Q: What does transition-state theory on rev-vdW-DF2//r2SCAN+rVV10 (no better than guessing on published processes) give for the initial uptake of tetrakis(dimethylamido)hafnium after the inhibitor acetylacetone (enol) (100 Pa; a layer with a one-molecule gap in each cell wherever it stays) on bare W(110) surface against an AlN(0001) surface with mixed NH2/NH3 termination, three NH2 for every NH3 on the top Al atoms (P_prec = 10 Pa) (remark: this method missed its lab check on sticking probabilities; first steps on ideal surfaces, not a film's selectivity; this approach missed its lab check on selectivity; uptake on W(110) is rough)?
A: The log10 uptake rate on W(110) minus log10 uptake rate on AlN at 150 °C is 5.8, the log10 uptake rate on W(110) minus log10 uptake rate on AlN at 250 °C is 4.2 and the log10 uptake rate on W(110) minus log10 uptake rate on AlN at 350 °C is 3.1.